First-principles data

Q: What does ωB97X-D3(BJ) give for the gas-phase protolysis Ru(EtCp)(dmpd) + CH3OH → Ru(CH3O)(dmpd) + EtCpH (EtCpH: 1-ethylcyclopentadiene, dmpd: 2,4-dimethylpentadienyl)?
A: The Ru–C interatomic distance for the bond that reacts in the first reactant is 2.18 Å, the Ru–C Mayer bond order in the first reactant (reacting bond) is 2.23, the Ru partial charge in the first reactant (Hirshfeld scheme) is 0.34 e, the length of the reacting H–O bond in the second reactant is 0.96 Å and the MBO of the reacting H–O bond in reactant 2 is 0.98.